{"compound": "bare Ir(111)", "system": "ordered monolayer of the carboxylic acid C7H6O2 (R-COOH → RCOO* + ½ H2, R = phenyl), 4.49 molecules per nm², 2 per cell", "method": "optB88-vdW on rev-vdW-DF2 geometries", "remark": "this kind of calculation missed its lab check; such changes were mostly too negative; noisy by about 0.05 eV", "change in work function on coating [eV]": -2.29}
{"compound": "TiO2(101) (anatase, clean surface)", "system": "ordered monolayer of the carboxylic acid C7H5F9O2 (R-COOH → RCOO* + H*, R = 1H,1H,2H,2H-perfluorohexyl, H* on a surface anion), 3.45 molecules/nm², 2 per cell", "method": "r²SCAN+rVV10 on rev-vdW-DF2 geometries", "remark": "this kind of calculation missed its lab check; such changes were mostly too negative", "change in work function on coating (the step in the vacuum level, with no band bending) [eV]": 0.64}